Simulation summary

reaction Ru(C2H5)Cp(CO)2* → Ru(cyclo[CCHCHCHCH])(C2H5)(CO)2* + H* on Ru(0001) precovered with 1.9 (Cp) per nm², surface cell area 1.59 nm² by RPBE//rev-vdW-DF2 (remark: the reactant is unbound in this method, so this means little) => activation barrier from the adsorbed reactant 0.57 eV